DFT results

Q: What does r2SCAN give for HgSrLi12 (Fm-3c)?
A: The net magnetization is 0.00 μ_B/atom.

Q: What does r²SCAN with spin-orbit coupling give for Cu4SI2 (C2)?
A: The r2SCAN Rashba coefficient αR at the CBM is 0.21 eV Å, the single-axis share of the spin texture at the conduction band minimum in r²SCAN is 70 %, the r²SCAN-calculated overall uniaxial share of spin polarisation at the conduction band edge is 70 % and the valence-band-edge valley splitting calculated with r²SCAN is 0.000 meV.